[DFT-r2SCAN] Zr6CuZn5 [Immm]: zirconium 4d occupation number per atom = 3.5, Zr 4d-band center vs. EF (occupied states) = -1.60 eV, copper 3d occupation number per atom = 9.7, Cu 3d-band center vs. EF (occupied states) = -2.98 eV, zinc 3d occupation number per atom = 9.9, Zn 3d-band center vs. EF (occupied states) = -7.18 eV
[r2SCAN shifted to the HSE06 gap] Yb2WO6 [P2/c]: energy at which direct absorption first reaches 1 per micrometre = 4.50 eV, theoretical energy difference ΔE (absorption onset minus band gap) = 0.08 eV, energy at which direct absorption first reaches 10 per micrometre = 4.64 eV, direct absorption coefficient at 589 nm = 0.00 per μm, photovoltaic efficiency limit of a 0.5 μm film from direct optical transitions = 0.0 %